First-principles data

crystal  symmetry  case  method  remark  result
YCl3  C2/m  ultrathin sheet, 2 monolayers  vdW-DF-cx  doubtful  mean electron mass 1.48 m_e
Mg2ZnO3  P-3m1  (10-10) surface, 5.2 Å film  HSE06@PBE  -  ionization energy 6.9 eV
CdCl2  R-3m  ultrathin sheet, 1L  PBE+D3(BJ)  -  electron affinity 4.0 eV
Ni3Sn2Sb2 (001)  C2/m  15.5 Å thick layer  PET-OMat-S (machine-learned potential)  -  surface energy 0.6 J/m2